Calculated properties

DFT-r2SCAN gives a (001)-oriented surface of tetragonal titanium telluride (Ti₂Te) (space group I4/mmm) (slab thickness = 13.1 Å) a D(E) averaged from about 0.2 eV below to about 0.2 eV above E_F of 1.116 states/eV per atom.